First-principles data

clean (110) surface of molybdenum, band of the C-H stretch of CH3 bonded to three Mo (the 2nd highest in wavenumber of 3 such; one mode per cell) at the reacting site after the step InMe3 → InMe2* + Me*, lateral cell size 1.1 nm² | DFT-PBEsol (remark: the product may have lower forms) | bond length averaged over the stretching bonds: 1.135 angstrom
bare rutile TiO2(110), surface Ti atom (bonded to 4 O, and to 2 F of the adsorbate; 1.2 Å below the adsorbate-free surface's top heavy atom; Ti-O 1.78 to 2.08 Å, Ti-adsorbate F 1.98 to 2.06 Å) beside reacted MoF6 (split into F4MoO (with O from the slab, on O and Ti) and 2 × F (on Ti)), coverage 0.87 per nm² | HSE06 ΔSCF on r²SCAN+rVV10 geometries (remark: its lab check passed, but had no case like this; other products may be lower; less sure for a transition metal in a compound) | EB(Ti 2p3/2) − EB(substrate Ti 2p3/2): -0.04 eV